transition-state theory on r2SCAN+rVV10 predicts that tricarbonyl(trimethylenemethane)ruthenium adsorbed on a full inhibitor layer of 3-hexyne (bound by hexyne + H* → C6H11*; 2.8 per nm²) on Cu<sub>2</sub>O(100) with a bridging OH density of 5.6 nm⁻², as a model of the native oxide on Cu (in-plane cell area 1.43 nm², pressure of the gas 10 Pa) (remark: not checked against measurements; with estimated vibrations) has a log10 of the equilibrium fractional coverage by the intact molecule, ignoring reactions (250 °C) of -9.4.
r2SCAN+rVV10//rev-vdW-DF2 gives splitting of Al(CH<sub>2</sub>CHCH<sub>2</sub>)I* into AlI* + CH<sub>2</sub>CHCH<sub>2</sub>* on the mixed aluminum/cobalt-terminated CoAl(110) surface (remark: the same calculation in rev-vdW-DF2 missed its lab check; an earlier saddle may be higher; the slab's lower magnetic state isn't used) an activation barrier from the adsorbed reactant of 0.37 eV.